Computed values

When gaseous C2H2 (name: acetylene) is calculated with G0W0@ωB97X-D3(BJ)//ωB97X-D3(BJ) (remark: not checked against measurements), the ionisation energy of occupied level 4, counted from the highest, degenerate levels grouped is 24.6 eV.